When TaFeNiRh in Pmmm is calculated with DFT-r2SCAN, the electric field gradient (EFG) V_zz at nickel nuclei is -1.44 ×10²¹ V/m², the Ni-site field-gradient asymmetry parameter is 0.26, the unsigned quadrupole coupling constant (QCC) of Ni is 5.66 MHz, the highest nuclear quadrupole resonance frequency of nickel is 2.86 MHz, the electric field gradient (EFG) V_zz at rhodium nuclei is -4.34 ×10²¹ V/m² and the Rh-site field-gradient asymmetry parameter is 0.72.
We ran DFT-r2SCAN on Nb10Ge6S in P-31m and found that its electric field gradient (EFG) V_zz at germanium nuclei is 8.37 ×10²¹ V/m², its Ge-site field-gradient asymmetry parameter is 0.58, its unsigned quadrupole coupling constant (QCC) of Ge is 39.7 MHz, its highest nuclear quadrupole resonance frequency of germanium is 6.43 MHz, its electric field gradient (EFG) V_zz at sulfur nuclei is -0.20 ×10²¹ V/m² and its S-site field-gradient asymmetry parameter is 0.00.
We ran DFT-r2SCAN on LaMg4In15 in P4/mmm and found that its electric field gradient (EFG) V_zz at lanthanum nuclei is 4.49 ×10²¹ V/m², its La-site field-gradient asymmetry parameter is 0.00, its unsigned quadrupole coupling constant (QCC) of La is 22.4 MHz and its highest nuclear quadrupole resonance frequency of lanthanum is 4.79 MHz.
We ran DFT-r2SCAN on BaPd4SbAs2 in P4/mmm and found that its electric field gradient (EFG) V_zz at barium nuclei is -1.44 ×10²¹ V/m², its Ba-site field-gradient asymmetry parameter is 0.00, its unsigned quadrupole coupling constant (QCC) of Ba is 8.19 MHz, its highest nuclear quadrupole resonance frequency of barium is 4.10 MHz, its electric field gradient (EFG) V_zz at antimony nuclei is 5.09 ×10²¹ V/m² and its Sb-site field-gradient asymmetry parameter is 0.00.
When YScRh in Pnma is calculated with DFT-r2SCAN, the electric field gradient (EFG) V_zz at yttrium nuclei is -1.82 ×10²¹ V/m², the Y-site field-gradient asymmetry parameter is 0.35, the electric field gradient (EFG) V_zz at scandium nuclei is 0.95 ×10²¹ V/m², the Sc-site field-gradient asymmetry parameter is 0.03, the unsigned quadrupole coupling constant (QCC) of Sc is 5.04 MHz and the highest nuclear quadrupole resonance frequency of scandium is 1.08 MHz.
When Ba4CaSn3O12 in Im-3m is calculated with DFT-r2SCAN, the electric field gradient (EFG) V_zz at barium nuclei is 1.48 ×10²¹ V/m², the Ba-site field-gradient asymmetry parameter is 0.00, the unsigned quadrupole coupling constant (QCC) of Ba is 8.43 MHz, the highest nuclear quadrupole resonance frequency of barium is 4.22 MHz, the electric field gradient (EFG) V_zz at calcium nuclei is 0.00 ×10²¹ V/m² and the electric field gradient (EFG) V_zz at tin nuclei is -18.3 ×10²¹ V/m².
When C23H38N2O in C2 is calculated with r2SCAN+rVV10, the electric field gradient (EFG) V_zz at oxygen nuclei is -12.2 ×10²¹ V/m², the O-site field-gradient asymmetry parameter is 0.70, the unsigned quadrupole coupling constant (QCC) of O is 7.55 MHz, the highest nuclear quadrupole resonance frequency of oxygen is 2.10 MHz, the electric field gradient (EFG) V_zz at nitrogen nuclei is -10.4 ×10²¹ V/m² and the N-site field-gradient asymmetry parameter is 0.05.
When CsHg2AlSe4 in I222 is calculated with r2SCAN+rVV10, the electric field gradient (EFG) V_zz at cesium nuclei is 5.20 ×10²¹ V/m², the Cs-site field-gradient asymmetry parameter is 0.07, the unsigned quadrupole coupling constant (QCC) of Cs is 0.431 MHz, the highest nuclear quadrupole resonance frequency of cesium is 0.092 MHz, the electric field gradient (EFG) V_zz at aluminum nuclei is 0.24 ×10²¹ V/m² and the Al-site field-gradient asymmetry parameter is 0.78.
We ran r2SCAN+rVV10 on LiGa(NH2)4 in P2_1 and found that its electric field gradient (EFG) V_zz at lithium nuclei is -0.068 ×10²¹ V/m², its Li-site field-gradient asymmetry parameter is 0.77, its unsigned quadrupole coupling constant (QCC) of Li is 0.065 MHz, its highest nuclear quadrupole resonance frequency of lithium is 0.036 MHz, its electric field gradient (EFG) V_zz at gallium nuclei is -1.15 ×10²¹ V/m² and its Ga-site field-gradient asymmetry parameter is 0.82.
When Cs3Rb3ZnF8 in R-3m is calculated with DFT-r2SCAN, the electric field gradient (EFG) V_zz at cesium nuclei is 15.5 ×10²¹ V/m², the Cs-site field-gradient asymmetry parameter is 0.96, the unsigned quadrupole coupling constant (QCC) of Cs is 1.28 MHz, the highest nuclear quadrupole resonance frequency of cesium is 0.248 MHz, the electric field gradient (EFG) V_zz at rubidium nuclei is 8.77 ×10²¹ V/m² and the Rb-site field-gradient asymmetry parameter is 0.48.
When MgCd5Cl12 in C2/m is calculated with r2SCAN+rVV10, the electric field gradient (EFG) V_zz at magnesium nuclei is 0.24 ×10²¹ V/m², the Mg-site field-gradient asymmetry parameter is 0.00, the unsigned quadrupole coupling constant (QCC) of Mg is 1.15 MHz and the highest nuclear quadrupole resonance frequency of magnesium is 0.345 MHz.
When LaMoO4 in C2/c is calculated with r2SCAN+U, the electric field gradient (EFG) V_zz at lanthanum nuclei is 9.37 ×10²¹ V/m², the La-site field-gradient asymmetry parameter is 0.99, the unsigned quadrupole coupling constant (QCC) of La is 46.6 MHz, the highest nuclear quadrupole resonance frequency of lanthanum is 8.94 MHz, the electric field gradient (EFG) V_zz at molybdenum nuclei is 4.08 ×10²¹ V/m² and the Mo-site field-gradient asymmetry parameter is 0.37.
We ran DFT-r2SCAN on Sc3PtAl3Ge2 in P-62m and found that its electric field gradient (EFG) V_zz at scandium nuclei is 0.59 ×10²¹ V/m², its Sc-site field-gradient asymmetry parameter is 0.89, its unsigned quadrupole coupling constant (QCC) of Sc is 3.12 MHz, its highest nuclear quadrupole resonance frequency of scandium is 0.613 MHz, its electric field gradient (EFG) V_zz at aluminum nuclei is -1.76 ×10²¹ V/m² and its Al-site field-gradient asymmetry parameter is 0.51.
We ran DFT-r2SCAN on Nb2Fe3Ni in P6_3/mmc and found that its electric field gradient (EFG) V_zz at nickel nuclei is 0.86 ×10²¹ V/m², its Ni-site field-gradient asymmetry parameter is 0.00, its unsigned quadrupole coupling constant (QCC) of Ni is 3.38 MHz and its highest nuclear quadrupole resonance frequency of nickel is 1.69 MHz.
When YMn6Si6 in P6/mmm is calculated with DFT-r2SCAN, the electric field gradient (EFG) V_zz at yttrium nuclei is -0.87 ×10²¹ V/m², the Y-site field-gradient asymmetry parameter is 0.00, the electric field gradient (EFG) V_zz at manganese nuclei is -5.40 ×10²¹ V/m², the Mn-site field-gradient asymmetry parameter is 0.73, the unsigned quadrupole coupling constant (QCC) of Mn is 43.1 MHz and the highest nuclear quadrupole resonance frequency of manganese is 11.9 MHz.
When La4RuCu in C2/c is calculated with DFT-r2SCAN, the electric field gradient (EFG) V_zz at ruthenium nuclei is -23.2 ×10²¹ V/m², the Ru-site field-gradient asymmetry parameter is 0.30, the unsigned quadrupole coupling constant (QCC) of Ru is 259 MHz, the highest nuclear quadrupole resonance frequency of ruthenium is 76.3 MHz, the electric field gradient (EFG) V_zz at copper nuclei is 1.67 ×10²¹ V/m² and the Cu-site field-gradient asymmetry parameter is 0.77.
We ran r2SCAN+rVV10 on Tl2Au2P2Se6 in C2/m and found that its electric field gradient (EFG) V_zz at thallium nuclei is 3.49 ×10²¹ V/m², its Tl-site field-gradient asymmetry parameter is 0.86, its electric field gradient (EFG) V_zz at phosphorus nuclei is -1.07 ×10²¹ V/m² and its P-site field-gradient asymmetry parameter is 0.04.
We ran DFT-r2SCAN on Fe2Ni9Rh in P4/mmm and found that its electric field gradient (EFG) V_zz at iron nuclei is -0.89 ×10²¹ V/m², its Fe-site field-gradient asymmetry parameter is 0.00, its electric field gradient (EFG) V_zz at rhodium nuclei is -1.15 ×10²¹ V/m² and its Rh-site field-gradient asymmetry parameter is 0.00.
We ran DFT-r2SCAN on LaAgPb in P63mc and found that its electric field gradient (EFG) V_zz at lead nuclei is 10.2 ×10²¹ V/m² and its Pb-site field-gradient asymmetry parameter is 0.00.
We ran r2SCAN+rVV10 on MnSnS3 in Pnma and found that its electric field gradient (EFG) V_zz at manganese nuclei is -1.43 ×10²¹ V/m², its Mn-site field-gradient asymmetry parameter is 0.63, its unsigned quadrupole coupling constant (QCC) of Mn is 11.4 MHz, its highest nuclear quadrupole resonance frequency of manganese is 3.21 MHz, its electric field gradient (EFG) V_zz at tin nuclei is -12.4 ×10²¹ V/m² and its Sn-site field-gradient asymmetry parameter is 0.58.
When CaIn2SnO6 in R3 is calculated with DFT-r2SCAN, the electric field gradient (EFG) V_zz at calcium nuclei is 2.27 ×10²¹ V/m², the Ca-site field-gradient asymmetry parameter is 0.00, the unsigned quadrupole coupling constant (QCC) of Ca is 2.24 MHz, the highest nuclear quadrupole resonance frequency of calcium is 0.480 MHz, the electric field gradient (EFG) V_zz at tin nuclei is 1.80 ×10²¹ V/m² and the Sn-site field-gradient asymmetry parameter is 0.00.
We ran DFT-r2SCAN on Nd2Co15Ga2 in R-3m and found that its electric field gradient (EFG) V_zz at gallium nuclei is 1.69 ×10²¹ V/m², its Ga-site field-gradient asymmetry parameter is 0.00, its unsigned quadrupole coupling constant (QCC) of Ga is 6.98 MHz and its highest nuclear quadrupole resonance frequency of gallium is 3.49 MHz.
When Sr2AlTe4 in P2_1/m is calculated with r2SCAN+rVV10, the electric field gradient (EFG) V_zz at aluminum nuclei is 2.10 ×10²¹ V/m², the Al-site field-gradient asymmetry parameter is 0.24, the unsigned quadrupole coupling constant (QCC) of Al is 7.45 MHz and the highest nuclear quadrupole resonance frequency of aluminum is 2.21 MHz.
We ran DFT-r2SCAN on PaPd6In in P4/mmm and found that its electric field gradient (EFG) V_zz at indium nuclei is 0.52 ×10²¹ V/m², its In-site field-gradient asymmetry parameter is 0.00, its unsigned quadrupole coupling constant (QCC) of In is 9.68 MHz and its highest nuclear quadrupole resonance frequency of indium is 1.61 MHz.